Calculated properties

Formula  Space group  Functional  Result
K$_2$VS$_2$F  P$\bar{3}$m1  r2SCAN  mean spins with what they induce (V) 2 μB
LaCoIn  C2/m  r2SCAN  mean spins with what they induce (Co) 0.51 μB
Ag3RuF6  P21/c  r2SCAN  mean spins with what they induce (Ru) 1 μB
CoTa2F12  P-1  r2SCAN+U+rVV10  mean spins with what they induce (Co) 3 μB
AgCrSe2  P63/mmc  r2SCAN  mean spins with what they induce (Cr) 3 μB
saltonseaite (K$_3$NaMnCl$_6$)  R$\bar{3}$c  r2SCAN+U+rVV10  mean spins with what they induce (Mn) 5 μB
Sc5TiAu6  Immm  r2SCAN  mean spins with what they induce (Ti) 2.28 μB
Ba$_2$GdAlTe$_5$  P$\bar{1}$  r2SCAN+rVV10  mean spins with what they induce (Gd) 7 μB
Ca2MnAlS5  Cmc21  r2SCAN  mean spins with what they induce (Mn) 4 μB
Ca2LaRuO6  Pc  r2SCAN  mean spins with what they induce (Ru) 3 μB
Ti$_2$VO$_4$  Fdd2  r2SCAN+U  mean spins with what they induce (Ti) 1 μB; mean spins with what they induce (V) 3 μB
Ta$_2$CrCo$_3$  R$\bar{3}$m  r2SCAN  mean spins with what they induce (Cr) 1.08 μB; mean spins with what they induce (Co) 1.43 μB